Within RPBE on r2SCAN geometries, Ca solute in dititanium nitride (P42/mnm) (rich limits set by the pure elements or spontaneous vacancies, ignoring other compounds) (remark: the same calculation in r2SCAN missed its lab check) is found to have an equilibrium activation energy of diffusion by Ti vacancies, from its most stable site (Ti-rich) of 5.40 eV and an equilibrium activation energy of diffusion by Ti vacancies, from its most stable site (N-rich) of 3.62 eV.